We ran v2-sregTM on the TiAl₅(100) surface (space group C2/m, monoclinic) (11.7 Å film) and found that its N(E) within ~0.2 eV of E_F is 0.705 states/eV per atom. When Sc₂AsPO₆ (space group R3m, rhombohedral) is calculated with DFT-PBEsol, the transverse sound velocity v_t of the polycrystalline aggregate is 2.866 km/s and the Θ_D (elastic) is 396.3 K. When V2MoMn (space group Pmma) is calculated with r²SCAN+rVV10, the N(E) within ~0.4 eV of E_F is 0.575 states/eV per atom. When the (11-20) surface of In4P3As (space group P3m1) (6.3 Å film) is calculated with SOGGA (remark: doubtful: it includes the strain energy of another functional's geometry), the surface energy γ is 0.62 J m⁻². When a W atom occupying a Ti lattice site (W_Ti) in tetragonal BaTiO₃ (1 in 8) is calculated with DFT-r2SCAN (remark: doubtful: the moment doesn't fit the electron count, so bands are partly filled on this k-mesh), the net μ_spin per cell is 0.889 μB and the largest local spin magnetic moment μ_spin is 0.181 μB. When the Hf₆AlAs₂(101̄0) surface (space group P6̄2m, hexagonal) (18.8 Å film) is calculated with rev-vdW-DF2, the electron work function is 3.94 eV. We ran DFT-PBEsol on Al₄N₂PAs (space group P3m1, trigonal) and found that its N(E) within ~0.4 eV of E_F is 0.062 states/eV per atom. We ran DFT-r2SCAN on the (101) surface of MnRh2Al3 (space group P4/mmm) (11.2 Å film) and found that its total magnetic moment per atom is 0.50 μB/atom. We ran DFT-PBEsol on a Ca atom occupying a Ba lattice site (Ca_Ba) in BaZn₂ (space group Imma, orthorhombic) (1 in 8) and found that its N(E) within ~0.4 eV of E_F is 0.659 states/eV per atom. We ran r²SCAN+rVV10 on Al₃InPAsSb₂ (space group Amm2, orthorhombic) and found that its average electron effective mass is 0.20 m_0. We ran DFT-r2SCAN on the VNiSi(010) surface (space group Pnma, orthorhombic) (5.3 Å film) (remark: doubtful) and found that its electron work function is 4.58 eV. We ran DFT-PBEsol on the MnNi₅Zn₆(001) surface (space group Immm, orthorhombic) (5.6 Å film) and found that its mean NN distance is 2.436 Å, its film thickness (nucleus to nucleus) is 3.995 Å and its closest atom–atom distance is 2.374 Å. When In2AlBSb4 (space group P1) is calculated with DFT-r2SCAN, the unit-cell edge length a is 4.319 Å, the b is 7.541 Å and the c is 7.572 Å. When the (010) surface of Mg2SSe (space group Pmmn) (21.3 Å film) is calculated with optB86b-vdW (remark: doubtful: it includes the strain energy of another functional's geometry), the surface energy γ is 0.57 J m⁻². When MgW₄Ir₅ (space group P4/mmm, tetragonal) is calculated with DFT-r2SCAN, the ΔH_f is -0.32 eV per atom. We ran HISS on the V₇Ru₅(010) surface (space group Cmmm, orthorhombic) (18.9 Å film) and found that its electron work function is 4.84 eV.